Calculated properties

1. hydrogenated a-SiC containing 42 atom % H (Si$_{40}$C$_{44}$H$_{60}$ supercell), reaction Si-C + NH3 → Si-NH2 + H-C of one molecule with one Si-C bond, at one 1.9 Å bond picked as typical, with the attacked Si bonded to 4 C, and the leaving C to 2 H and 2 Si at angles of 106°, 108° and 109° to the bond: transition-state theory on r2SCAN+rVV10 (remark: not checked against measurements; the glass is a bond-switching model; no tunnelling or back reaction) log10 of the prefactor in s⁻¹ (including the zero-point term, 900 °C) 12.6
2. amorphous hydrogenated silicon with 10 at.% hydrogen content (simulated as H$_{12}$Si$_{108}$), reaction Si-Si + H2 → Si-H + H-Si of one molecule with one Si-Si bond, at one 2.37 Å bond picked for a low transition state, with the attacked Si bonded to 4 Si, and the leaving Si to 4 Si at angles of 84°, 121° and 131° to the bond: transition-state theory on r2SCAN+rVV10 (remark: not checked against measurements; a learned potential made the glass; other bonds change too; the highest of 2 saddles; a higher saddle may lie on the way; no tunnelling or back reaction) log10 of the prefactor in s⁻¹ (including the zero-point term, 25 °C) 13.1, log10 of the rate constant in s⁻¹ (once the molecule is beside the bond, 400 °C) 6.1, log10 of the prefactor in s⁻¹ (including the zero-point term, 400 °C) 12.4, log10 of the rate constant in s⁻¹ (once the molecule is beside the bond, 900 °C) 8.5, log10 of the prefactor in s⁻¹ (including the zero-point term, 900 °C) 12.1
3. glassy phosphosilicate network of composition Si$_{32}$P$_4$O$_{74}$ with 0.125 P atoms per Si, reaction P=O + H2O → P(OH)-OH of one molecule with one P=O bond, at one 1.45 Å bond picked for a low transition state and for a low product, with the attacked P bonded to 4 O, and the double bond's O to 1 P: transition-state theory on r2SCAN+rVV10 (remark: not checked against measurements; the glass is a bond-switching model; no tunnelling or back reaction) log10 of the prefactor in s⁻¹ (including the zero-point term, 25 °C) 14.4, log10 of the rate constant in s⁻¹ (once the molecule is beside the bond, 400 °C) 4.6, log10 of the rate per bond in s⁻¹ (in equilibrium with the gas at 1 bar, 400 °C) -1.1, log10 of the prefactor in s⁻¹ (including the zero-point term, 400 °C) 13.4, log10 of the rate constant in s⁻¹ (once the molecule is beside the bond, 900 °C) 8.0, log10 of the rate per bond in s⁻¹ (in equilibrium with the gas at 1 bar, 900 °C) 1.5
4. organosilica glass (SiCOH) with Si:CH3 = 3:2 (model composition Si$_{27}$C$_{18}$O$_{45}$H$_{54}$), reaction Si-O + CH3OH → Si-OCH3 + H-O of one molecule with one Si-O bond, at one 1.63 Å bond picked for a low transition state and for a low product, with the attacked Si bonded to 4 O, and the leaving O to 2 Si at an angle of 126° to the bond: transition-state theory on r2SCAN+rVV10 (remark: not checked against measurements; the glass is a bond-switching model; no tunnelling or back reaction) log10 of the prefactor in s⁻¹ (including the zero-point term, 900 °C) 12.3
5. bridged organosilica glass (SiCOH) with 25% CH$_2$ and 75% O bridges (simulated as Si$_{32}$C$_{16}$O$_{48}$H$_{32}$), reaction Si-C + NH3 → Si-NH2 + H-C of one molecule with one Si-C bond, at one 1.85 Å bond picked as typical, with the attacked Si bonded to 2 O and 2 C, and the leaving C to 2 H and 2 Si at angles of 110°, 110° and 111° to the bond: transition-state theory on r2SCAN+rVV10 (remark: not checked against measurements; the glass is a bond-switching model; no tunnelling or back reaction) log10 of the prefactor in s⁻¹ (including the zero-point term, 900 °C) 10.6
6. amorphous SiCN:H dielectric whose H atomic fraction is 39% (represented by Si$_{36}$N$_{22}$C$_{28}$H$_{54}$), reaction Si-C + H2 → Si-H + H-C of one molecule with one Si-C bond, at one 1.92 Å bond picked for a low transition state, with the attacked Si bonded to 2 N and 2 C, and the leaving C to 1 H and 3 Si at angles of 93°, 102° and 146° to the bond: transition-state theory on r2SCAN+rVV10 (remark: not checked against measurements; the glass is a bond-switching model; other bonds change too; no tunnelling or back reaction) log10 of the prefactor in s⁻¹ (including the zero-point term, 25 °C) 9.5, log10 of the rate constant in s⁻¹ (once the molecule is beside the bond, 400 °C) -4.6, log10 of the rate per bond in s⁻¹ (in equilibrium with the gas at 1 bar, 400 °C) -6.9, log10 of the prefactor in s⁻¹ (including the zero-point term, 400 °C) 9.4, log10 of the rate constant in s⁻¹ (once the molecule is beside the bond, 900 °C) 1.2, log10 of the rate per bond in s⁻¹ (in equilibrium with the gas at 1 bar, 900 °C) -1.1
7. Si$_{30}$C$_{10}$O$_{55}$H$_{30}$ model of organosilicate glass (SiCOH) with a methyl-to-silicon ratio of 1:3, reaction Si-CH3 + NH3 → Si-NH2 + CH4 of one molecule with one Si-CH3 bond, at one 1.83 Å bond picked for a low transition state, with the attacked Si bonded to 3 O and 1 C, and the leaving C to 3 H and 1 Si at angles of 110°, 111° and 112° to the bond: transition-state theory on r2SCAN+rVV10 (remark: not checked against measurements; the glass is a bond-switching model; no tunnelling or back reaction) log10 of the prefactor in s⁻¹ (including the zero-point term, 25 °C) 16.1, log10 of the rate constant in s⁻¹ (once the molecule is beside the bond, 400 °C) 0.7, log10 of the rate per bond in s⁻¹ (in equilibrium with the gas at 1 bar, 400 °C) -9.1, log10 of the prefactor in s⁻¹ (including the zero-point term, 400 °C) 14.5, log10 of the rate constant in s⁻¹ (once the molecule is beside the bond, 900 °C) 6.1, log10 of the rate per bond in s⁻¹ (in equilibrium with the gas at 1 bar, 900 °C) -2.9
8. a-SiN:H with 20 at.% H (Si$_{44}$N$_{62}$H$_{26}$ model), reaction Si-N + H2 → Si-H + H-N of one molecule with one Si-N bond, at one 1.75 Å bond picked for a low transition state, with the attacked Si bonded to 4 N, and the leaving N to 3 Si at angles of 116° and 133° to the bond: transition-state theory on r2SCAN+rVV10 (remark: not checked against measurements; the glass is a bond-switching model; other bonds change too; the attacked bond doesn't fully break; no tunnelling or back reaction) log10 of the prefactor in s⁻¹ (including the zero-point term, 900 °C) 12.0
9. borophosphosilicate glass (BPSG) with 3 B and 2 P atoms per 14 Si atoms (Si$_{28}$B$_6$P$_4$O$_{75}$ cell), reaction B-O + H2O → B-OH + H-O of one molecule with one B-O bond, at one 1.37 Å bond picked for a low transition state, with the attacked B bonded to 3 O, and the leaving O to 1 B and 1 Si at an angle of 123° to the bond: transition-state theory on r2SCAN+rVV10 (remark: not checked against measurements; the glass is a bond-switching model; no tunnelling or back reaction) log10 of the prefactor in s⁻¹ (including the zero-point term, 900 °C) 13.9
10. reduced-density amorphous SiO$_2$, reaction Si-O + HF → Si-F + H-O of one molecule with one Si-O bond, at one 1.62 Å bond picked as typical, with the attacked Si bonded to 4 O, and the leaving O to 2 Si at an angle of 129° to the bond: transition-state theory on r2SCAN+rVV10 (remark: not checked against measurements; the glass is a bond-switching model; no tunnelling or back reaction) log10 of the prefactor in s⁻¹ (including the zero-point term, 25 °C) 12.7, log10 of the rate constant in s⁻¹ (once the molecule is beside the bond, 400 °C) 2.2, log10 of the rate per bond in s⁻¹ (in equilibrium with the gas at 1 bar, 400 °C) -1.0, log10 of the prefactor in s⁻¹ (including the zero-point term, 400 °C) 12.0, log10 of the rate constant in s⁻¹ (once the molecule is beside the bond, 900 °C) 6.1, log10 of the rate per bond in s⁻¹ (in equilibrium with the gas at 1 bar, 900 °C) 1.8
11. fluorinated silica glass (SiOF) at 7 at.% F (simulated as Si$_{36}$F$_8$O$_{68}$), reaction Si-F + HF → Si-F + HF of one molecule with one Si-F bond, at one 1.58 Å bond picked for a low transition state, with the attacked Si bonded to F at 1.58, O at 1.60, O at 1.61 and O at 1.61 Å, and the leaving F to Si at 1.58 Å, the 2nd of 2 such: transition-state theory on r2SCAN+rVV10 (remark: not checked against measurements; the glass is a bond-switching model; no tunnelling or back reaction) log10 of the prefactor in s⁻¹ (including the zero-point term, 900 °C) 11.9
12. amorphous SiOCN with 11 at.% H (Si$_{40}$O$_{40}$N$_{18}$C$_{10}$H$_{14}$ model), reaction Si-N + H2O → Si-OH + H-N of one molecule with one Si-N bond, at one 1.75 Å bond picked for a low product, with the attacked Si bonded to 2 O and 2 N, and the leaving N to 3 Si at angles of 125° and 126° to the bond: transition-state theory on r2SCAN+rVV10 (remark: not checked against measurements; the glass is a bond-switching model; no tunnelling or back reaction) log10 of the prefactor in s⁻¹ (including the zero-point term, 25 °C) 13.2, log10 of the rate constant in s⁻¹ (once the molecule is beside the bond, 400 °C) -0.7, log10 of the rate per bond in s⁻¹ (in equilibrium with the gas at 1 bar, 400 °C) -2.6, log10 of the prefactor in s⁻¹ (including the zero-point term, 400 °C) 12.1, log10 of the rate constant in s⁻¹ (once the molecule is beside the bond, 900 °C) 4.4, log10 of the rate per bond in s⁻¹ (in equilibrium with the gas at 1 bar, 900 °C) 0.8
13. GeO$_2$ (amorphous), reaction Ge-O + H2O → Ge-OH + H-O of one molecule with one Ge-O bond, at one 1.75 Å bond picked as typical, with the attacked Ge bonded to 4 O, and the leaving O to 2 Ge at an angle of 122° to the bond: transition-state theory on r2SCAN+rVV10 (remark: not checked against measurements; a learned potential made the glass; other bonds change too; includes the molecule's move from another atom, where it may react more easily; the attacked bond doesn't fully break; no tunnelling or back reaction) log10 of the prefactor in s⁻¹ (including the zero-point term, 25 °C) 15.1, log10 of the rate constant in s⁻¹ (once the molecule is beside the bond, 400 °C) 3.8, log10 of the prefactor in s⁻¹ (including the zero-point term, 400 °C) 14.0, log10 of the rate constant in s⁻¹ (once the molecule is beside the bond, 900 °C) 7.8, log10 of the prefactor in s⁻¹ (including the zero-point term, 900 °C) 13.6
14. Si$_3$N$_4$ (amorphous), reaction Si-N + H2 → Si-H + H-N of one molecule with one Si-N bond, at one 1.66 Å bond picked for a low transition state and for a low product, with the attacked Si bonded to 4 N, and the leaving N to 2 Si at an angle of 113° to the bond: transition-state theory on r2SCAN+rVV10 (remark: not checked against measurements; a learned potential made the glass; the attacked bond doesn't fully break; no tunnelling or back reaction) log10 of the prefactor in s⁻¹ (including the zero-point term, 25 °C) 14.4, log10 of the rate constant in s⁻¹ (once the molecule is beside the bond, 400 °C) 12.5, log10 of the rate per bond in s⁻¹ (in equilibrium with the gas at 1 bar, 400 °C) -7.5, log10 of the prefactor in s⁻¹ (including the zero-point term, 400 °C) 13.7, log10 of the rate constant in s⁻¹ (once the molecule is beside the bond, 900 °C) 12.8, log10 of the rate per bond in s⁻¹ (in equilibrium with the gas at 1 bar, 900 °C) -1.5
15. amorphous SiO2 with one OH group to six Si (modelled as Si36O75H6), reaction Si-O + H2 → Si-H + H-O of one molecule with one Si-O bond, at one 1.63 Å bond picked for a low transition state, with the attacked Si bonded to 4 O, and the leaving O to 2 Si at an angle of 138° to the bond: transition-state theory on r2SCAN+rVV10 (remark: not checked against measurements; the glass is a bond-switching model; no tunnelling or back reaction) log10 of the prefactor in s⁻¹ (including the zero-point term, 25 °C) 10.1, log10 of the rate constant in s⁻¹ (once the molecule is beside the bond, 400 °C) -6.0, log10 of the rate per bond in s⁻¹ (in equilibrium with the gas at 1 bar, 400 °C) -8.8, log10 of the prefactor in s⁻¹ (including the zero-point term, 400 °C) 10.1, log10 of the rate constant in s⁻¹ (once the molecule is beside the bond, 900 °C) 0.7, log10 of the rate per bond in s⁻¹ (in equilibrium with the gas at 1 bar, 900 °C) -2.1
16. amorphous SiBCN with 8 at.% H (Si$_{28}$B$_{24}$N$_{54}$C$_8$H$_{10}$ model), reaction Si-N + H2O → Si-OH + H-N of one molecule with one Si-N bond, at one 1.71 Å bond picked as typical, with the attacked Si bonded to 3 N and 1 C, and the leaving N to 1 H and 2 Si at angles of 114° and 128° to the bond: transition-state theory on r2SCAN+rVV10 (remark: not checked against measurements; the glass is a bond-switching model; the attacked bond doesn't fully break; no tunnelling or back reaction) log10 of the prefactor in s⁻¹ (including the zero-point term, 25 °C) 12.7, log10 of the prefactor in s⁻¹ (including the zero-point term, 400 °C) 11.9, log10 of the prefactor in s⁻¹ (including the zero-point term, 900 °C) 11.6
17. Si$_2$N$_2$O (amorphous), reaction Si-N + H2 → Si-H + H-N of one molecule with one Si-N bond, at one 1.77 Å bond picked for a low transition state, with the attacked Si bonded to 4 N, and the leaving N to 3 Si at angles of 120° and 132° to the bond: transition-state theory on r2SCAN+rVV10 (remark: not checked against measurements; a learned potential made the glass; other bonds change too; the highest of 2 saddles; rough, as the saddle's unstable mode wasn't resolved; no tunnelling or back reaction) log10 of the prefactor in s⁻¹ (including the zero-point term, 25 °C) 10.2, log10 of the rate constant in s⁻¹ (once the molecule is beside the bond, 400 °C) 5.9, log10 of the rate per bond in s⁻¹ (in equilibrium with the gas at 1 bar, 400 °C) -4.4, log10 of the prefactor in s⁻¹ (including the zero-point term, 400 °C) 11.0, log10 of the rate constant in s⁻¹ (once the molecule is beside the bond, 900 °C) 8.2, log10 of the rate per bond in s⁻¹ (in equilibrium with the gas at 1 bar, 900 °C) 0.1
18. Zr$_2$Al$_2$O$_7$ (amorphous), reaction Al-O + NH3 → Al-NH2 + H-O of one molecule with one Al-O bond, at one 1.96 Å bond picked as typical, with the attacked Al bonded to 5 O, and the leaving O to 1 Al and 2 Zr at angles of 102° and 139° to the bond: transition-state theory on r2SCAN+rVV10 (remark: not checked against measurements; a learned potential made the glass; other bonds change too; the attacked bond doesn't fully break; no tunnelling or back reaction) log10 of the prefactor in s⁻¹ (including the zero-point term, 25 °C) 13.1, log10 of the prefactor in s⁻¹ (including the zero-point term, 400 °C) 13.1, log10 of the prefactor in s⁻¹ (including the zero-point term, 900 °C) 13.2
19. amorphous Si$_{52}$N$_{56}$H$_{16}$ (a model of Si-rich SiN:H at 13 at.% H concentration), reaction Si-N + NH3 → Si-NH2 + H-N of one molecule with one Si-N bond, at one 1.75 Å bond picked for a low transition state, with the attacked Si bonded to 3 N and 1 Si, and the leaving N to 1 H and 2 Si at angles of 109° and 123° to the bond: transition-state theory on r2SCAN+rVV10 (remark: not checked against measurements; the glass is a bond-switching model; the attacked bond doesn't fully break; no tunnelling or back reaction) log10 of the prefactor in s⁻¹ (including the zero-point term, 25 °C) 15.2, log10 of the rate constant in s⁻¹ (once the molecule is beside the bond, 400 °C) 4.9, log10 of the rate per bond in s⁻¹ (in equilibrium with the gas at 1 bar, 400 °C) 2.9, log10 of the prefactor in s⁻¹ (including the zero-point term, 400 °C) 14.0, log10 of the rate constant in s⁻¹ (once the molecule is beside the bond, 900 °C) 8.4, log10 of the rate per bond in s⁻¹ (in equilibrium with the gas at 1 bar, 900 °C) 3.9
20. TiO$_2$ (amorphous), reaction Ti-O + H2 → Ti-H + H-O of one molecule with one Ti-O bond, at one 1.87 Å bond picked for a low transition state, with the attacked Ti bonded to 5 O, and the leaving O to 3 Ti at angles of 101° and 124° to the bond: transition-state theory on r2SCAN+rVV10 (remark: not checked against measurements; a learned potential made the glass; other bonds change too; reducing the cations instead may be far more favourable; includes the molecule's move from another atom, where it may react more easily; the attacked bond doesn't fully break; no tunnelling or back reaction) log10 of the prefactor in s⁻¹ (including the zero-point term, 25 °C) 14.7, log10 of the prefactor in s⁻¹ (including the zero-point term, 400 °C) 13.8, log10 of the prefactor in s⁻¹ (including the zero-point term, 900 °C) 13.4
21. Al$_2$O$_3$ (amorphous), reaction Al-O + H2 → Al-H + H-O of one molecule with one Al-O bond, at one 1.83 Å bond picked as typical, with the attacked Al bonded to 5 O, and the leaving O to 3 Al at angles of 98° and 107° to the bond: transition-state theory on r2SCAN+rVV10 (remark: not checked against measurements; a learned potential made the glass; includes the molecule's move from another atom, where it may react more easily; no tunnelling or back reaction) log10 of the prefactor in s⁻¹ (including the zero-point term, 25 °C) 13.3, log10 of the prefactor in s⁻¹ (including the zero-point term, 400 °C) 13.2, log10 of the prefactor in s⁻¹ (including the zero-point term, 900 °C) 13.2
22. As$_2$Se$_3$ (amorphous), reaction As-As + H2O → As-OH + H-As of one molecule with one As-As bond, at one 2.57 Å bond picked as typical, with the attacked As bonded to 2 Se and 1 As, and the leaving As to 2 Se and 1 As at angles of 96° and 97° to the bond: transition-state theory on r2SCAN+rVV10 (remark: not checked against measurements; a learned potential made the glass; the highest of 2 saddles; a higher saddle may lie on the way; no tunnelling or back reaction) log10 of the prefactor in s⁻¹ (including the zero-point term, 25 °C) 14.1, log10 of the rate constant in s⁻¹ (once the molecule is beside the bond, 400 °C) -3.6, log10 of the rate per bond in s⁻¹ (in equilibrium with the gas at 1 bar, 400 °C) -9.5, log10 of the prefactor in s⁻¹ (including the zero-point term, 400 °C) 12.9, log10 of the rate constant in s⁻¹ (once the molecule is beside the bond, 900 °C) 3.1, log10 of the rate per bond in s⁻¹ (in equilibrium with the gas at 1 bar, 900 °C) -3.1